Calculated properties

Q: What does r²SCAN+rVV10 give for Ge2Se5 [C2]?
A: The net spin moment is 0.0 μ_B/atom.